Simulation summary

orthorhombic Au6LuY (Pmm2) was studied in WC, where its formation energy equals -0.7 eV per atom.

Within mBEEF, orthorhombic Zr2Hf4C3N3 (Pmm2) is found to have a density of states within about 0.4 eV of the Fermi level of 0.238 states/eV per atom.

Neutral Ge_Se (site 1 of 8) in monoclinic ordered Sn0.5Ge0.5Se (Cm) (48-atom cell, from the pure elements) was studied in DFT (PBEsol), where its formation energy equals 1.6 eV.

Within r2SCAN+rVV10, Sb substituting for Mo (site 1 of 2) in Mo2VSnS8 (P3m1) (1 in 6) is found to have a density of states within about 0.4 eV of the Fermi level of 0.215 states/eV per atom, a spin polarisation near the Fermi level of 9.54 %, a net spin moment of the cell of 3.073 μB and a largest spin moment on one atom of 1.115 μB.

the tetragonal AuY5Se4(100) surface (I4/m) (18.1 Å film) was studied in r2SCAN meta-GGA, where its work function equals 2.8 eV.

Within DFT-LDA, MgZr (P4/nmm) (remark: doubtful: it includes the strain energy of another functional's geometry) is found to have a formation energy of 0.0 eV per atom.

Neutral Cu_i in tetragonal CoCs3Cl5 (I4/mcm) (36-atom cell) was studied in DFT (PBEsol), where its net spin moment of the cell equals 11 μB and its largest spin moment on one atom equals 2.316 μB.

Neutral H_i in tetragonal PdCs2H4 (P42/mnm) (28-atom cell, from the pure elements) was studied in r2SCAN meta-GGA, where its formation energy equals 0.8 eV.

Within HSEsol+SOC, a (0001) slab of In2AgNi2 (about 10 Å thick (on the ordered crystal's own axes), with Al for the outermost In) is found to have a calculated band gap of 0.0 eV.

Within DFT (PBEsol), Bi_Sn in tetragonal SnS2 (I-42d) (1 in 10) is found to have a substitution energy of 1.6 eV.

Within r2SCAN+rVV10, a neutral P vacancy (site 7 of 7) in In3GaAl3P7 (Cm) (42-atom cell, from the pure elements) is found to have a formation energy of 2.4 eV.

the orthorhombic Sr3NaSb2H(100) surface (Immm) (11.8 Å film) was studied in HISS, where its calculated band gap equals 0.0 eV.